{"formula": "Zr2InN", "sg": "No. 166", "xc": "LDA", "near-Fermi-level density of states (DOS, window half-width ≈ 0.2 eV) [states/eV per atom]": 0.432, "mean carrier speed at the Fermi energy [10⁵ m/s]": 3.685}
{"formula": "Sr2SnGaSi", "sg": "Pm", "xc": "BEEF-vdW", "near-Fermi-level density of states (DOS, window half-width ≈ 0.2 eV) [states/eV per atom]": 0.498}
{"formula": "HfMoPtS6", "sg": "No. 156", "xc": "HSE06", "near-Fermi-level density of states (DOS, window half-width ≈ 0.2 eV) [states/eV per atom]": 0.095}
{"formula": "LaAuZn2Sn", "sg": "No. 107", "xc": "vdW-DF-C09", "near-Fermi-level density of states (DOS, window half-width ≈ 0.2 eV) [states/eV per atom]": 0.409}
{"formula": "Ru2Pt3Ag", "sg": "No. 123", "xc": "r2SCAN", "near-Fermi-level density of states (DOS, window half-width ≈ 0.2 eV) [states/eV per atom]": 1.239}
{"formula": "VRh3", "sg": "Pm-3m", "xc": "LDA", "near-Fermi-level density of states (DOS, window half-width ≈ 0.2 eV) [states/eV per atom]": 0.589, "mean carrier speed at the Fermi energy [10⁵ m/s]": 4.911}
{"formula": "SrAu2GeSn", "sg": "No. 44", "xc": "PBEsol", "near-Fermi-level density of states (DOS, window half-width ≈ 0.2 eV) [states/eV per atom]": 0.297, "GH [GPa]": 22.16, "Hill Young's modulus EH [GPa]": 60.52, "isotropic Poisson ratio (VRH)": 0.365, "polycrystalline longitudinal sound velocity [km/s]": 3.240, "transverse sound velocity vt of the polycrystalline aggregate [km/s]": 1.493}
{"formula": "TaTiGe2Si2", "sg": "No. 38", "xc": "AM05", "near-Fermi-level density of states (DOS, window half-width ≈ 0.2 eV) [states/eV per atom]": 0.510}
{"formula": "Zr2Ge", "sg": "No. 140", "xc": "PBEsol", "near-Fermi-level density of states (DOS, window half-width ≈ 0.2 eV) [states/eV per atom]": 0.502}
{"formula": "Hf3Te2", "sg": "No. 139", "case": "under biaxial strain of -0.75% in the (001) plane", "xc": "r2SCAN", "near-Fermi-level density of states (DOS, window half-width ≈ 0.2 eV) [states/eV per atom]": 0.401}
{"formula": "TaTiSi", "sg": "No. 139", "case": "cell parameters taken from ZrTiSi", "xc": "LDA", "near-Fermi-level density of states (DOS, window half-width ≈ 0.2 eV) [states/eV per atom]": 0.715}
{"formula": "BaAu3Si", "sg": "No. 221", "xc": "OFR2", "near-Fermi-level density of states (DOS, window half-width ≈ 0.2 eV) [states/eV per atom]": 0.316, "total-energy difference E − E_I4mm [meV/atom]": 75.71}
{"formula": "NbMoCu", "sg": "No. 129", "xc": "PBEsol", "near-Fermi-level density of states (DOS, window half-width ≈ 0.2 eV) [states/eV per atom]": 0.820, "GH [GPa]": 60.72, "Hill Young's modulus EH [GPa]": 166.3, "second-order elastic constant C11 [GPa]": 270.5, "second-order elastic constant C12 [GPa]": 195.0, "second-order elastic constant C13 [GPa]": 167.8}
{"formula": "HfTa2W3", "sg": "Amm2", "case": "on the lattice of TiTa2W3", "xc": "AM05", "near-Fermi-level density of states (DOS, window half-width ≈ 0.2 eV) [states/eV per atom]": 0.866}
{"formula": "Ba2In3Ge", "sg": "No. 166", "xc": "AM05", "near-Fermi-level density of states (DOS, window half-width ≈ 0.2 eV) [states/eV per atom]": 0.451}
{"formula": "TiGaSi", "sg": "Cmcm", "case": "at 6 GPa", "xc": "HISS", "near-Fermi-level density of states (DOS, window half-width ≈ 0.2 eV) [states/eV per atom]": 0.290}